DFT results

Crystal & System & Functional & Remark & s-projected atomic spin population (PAW sphere) [electrons] & l = 1 projected spin population in the atom's PAW augmentation sphere [electrons] & d spin density integrated over the atom's PAW sphere [electrons] \\
\hline
InGaZnO$_{4}$ (amorphous, low density, 4.75 g/cm³) & In atom (neighbours O at 2.05, 2.06, 2.07, 2.12 and 2.56 Å; nearest metal Ga at 3.07 Å; 2.69 Å from the defect) at interstitial H (charge 0; as H on metal; nearest metals Zn at 1.8 Å, Zn at 1.8 Å, In at 2.7 Å, Ga at 2.9 Å and In at 3.1 Å) & LAK on r²SCAN geometries & a learned potential made the glass; the structure isn't a minimum in HSE06; this form is never the stable one in HSE06 & -0.002 & -0.003 & 0.000 \\
non-crystalline Ga$_{2}$O$_{3}$ & Ga atom (neighbours O at 1.78, 1.85, 1.89, 1.91 and 2.32 Å; nearest metal Ga at 2.92 Å; 4.92 Å from the defect) at an O vacancy (charge +1; the missing O was bonded to 3 Ga; nearest metals Ga at 1.9 Å, Ga at 2.4 Å, Ga at 3.0 Å, Ga at 3.2 Å and Ga at 3.7 Å) & LAK on r²SCAN geometries & a learned potential made the glass; this form is never the stable one in HSE06 & 0.001 & 0.001 & 0.001 \\